Q: What does spin-polarised G₀W₀@HSE06 give for MgNi2O4 [No. 141] (start: HSE06)?
A: The height of the lowest empty d state above the conduction band bottom from one-shot GW on top of HSE06 is 0.00 eV.